Calculated properties

Calculations on the H-decorated V_N near the interface between Al2SiO5 and GaN(0001) (0.8 Å into the GaN from interface 2, the N face, (000-1), of GaN against Al2SiO5) with HSE06 hybrid DFT (remark: one site in one model; includes a wider rearrangement of the stack; the passivant doesn't stay bonded at the defect; its depth differs with its charge; not checked against measurements) yield a H passivation (binding) energy vs. interstitial H at 5.1 Å depth in GaN, E_F − E_VBM = 0 in GaN, positive if bound of 1.22 eV and an energy to release H into an interstitial site 5.1 Å into GaN, Fermi level mid-gap in GaN of 1.54 eV.

Calculations on the H-decorated V_N near the interface between Al2O3 and GaN(0001) (0.9 Å into the GaN from interface 2, the N face, (000-1), of GaN against Al2O3) with HSE06 hybrid DFT (remark: one site in one model; includes a wider rearrangement of the stack; the passivant doesn't stay bonded at the defect; an unsure charge correction; not checked against measurements) yield an energy to release H into an interstitial site 5.1 Å into GaN, Fermi level mid-gap in GaN of 0.86 eV.